Computed values

crystal, space group, system, functional, remark, result
the reactant complex of the gas-phase ligand exchange WOF4 + SiH2Cl2 → WH(O)F3 + SiHCl2F, -, singlet, ωB97M-V//ωB97X-D3(BJ), not checked against measurements, "H_rel (298 K, separated reactants as zero) -29.1 kJ/mol"
a-InZnO (In:Zn = 2:1), -, "In atom (neighbours O at 2.17, 2.18, 2.20, 2.24 and 2.27 Å; H at 1.84 Å; nearest metal In at 3.22 Å; 1.84 Å from the defect) at interstitial H (charge -1; as H on metal; nearest metals In at 1.8 Å, In at 2.0 Å, Zn at 2.9 Å, Zn at 3.1 Å and In at 3.4 Å)", r2SCAN ΔSCF, "not checked against measurements; a learned potential made the glass; usually not the lowest form at this charge; without the cell's charged background, about 0.2 eV higher per unit of positive charge", core-electron binding energy shift ΔCEBE of In 3d from the In mean in the defect-free film -0.29 eV
*CH₃C(CH₃)CH₃ → *CH₃C(CH₂)CH₃ + *H on NiAl(100) (Al-terminated), -, -, harmonic transition-state theory on rev-vdW-DF2, this method missed its lab check on barriers, "log10 of the rate constant of the forward reaction in s⁻¹ at 200 °C 3.0; log10 of the rate constant of the forward reaction in s⁻¹ at 300 °C 4.6; log10 of the rate constant of the forward reaction in s⁻¹ at 400 °C 5.8; log10(k_rev/s⁻¹) at 300 °C, per site at unit coverages -0.2"
GaN, -, "Ca_Ga-Ca_Ga pair, charge -1, spin 1/2, about Cs symmetry, nucleus: N with 2 Ga at 1.91 Å and 2 Ca at 2.24 to 2.29 Å, with the most spin", r2SCAN on HSE06 geometries, in a test radical the isotropic part was over 25% off the all-electron value, ¹⁴N isotropic hyperfine coupling constant 44.8 MHz; dipolar hyperfine coupling T of ¹⁴N (A∥ = A_iso + 2T) 35.6 MHz
α-Al₂O₃, -, "Mg_Al-Hᵢ pair, spin-polarized, total moment 1 μB at charge state -1 and 0 μB at charge state -2, not the lowest-energy structure but a metastable one at charge state -1", DFT (r2SCAN), "one charge is never the lowest (negative U); the pair isn't bound at some charges; from an extrapolated curve; such barriers missed their lab check, and real ones can be far lower", classical barrier for hole capture at charge state -2 (configuration-coordinate diagram) 0.70 eV
adsorbate-free AlN(10-10), -, "ordered monolayer of the phosphonic acid C6H7O3P (R-PO(OH)2 → RPO3H* + H*, R = phenyl, H* on a surface anion), areal density 2.59 nm⁻², 2-molecule supercell", optB88-vdW on rev-vdW-DF2 geometries, "not checked against measurements; protons moved, so the layer isn't quite the equation's product", "per-molecule reaction energy ΔE_r (from the uncoated surface and gaseous reactant, ΔE_r < 0 favorable) -6.91 eV"
"ZnO (wurtzite), Ca content 25% of cation sites", -, "(0001)-oriented film at +1% epitaxial strain, biaxial, one Zn₃₆Ca₁₂O₄₈ special quasirandom structure, uniform switching through the hexagonal layered (h-BN-type) phase", DFT (r2SCAN), not checked against measurements, polarisation switching barrier 129.4 meV per formula unit; E_reversed − E_initial (dopants fixed in place) 4.6 meV per formula unit; P_s = ΔP/2 along the c axis 65.0 μC/cm²
IrO2, P42/mnm, "Sb migration by the vacancy mechanism, on Ir's site, paired with a vacancy of Ir", optB86b-vdW on r2SCAN geometries, not checked against measurements; a structure wasn't relaxed in its final electronic state; activation energies built on it missed their lab check, "3D migration barrier 4.75 eV; E_saddle,max (solute hops) − E_min (solute–vacancy pair) 3.23 eV"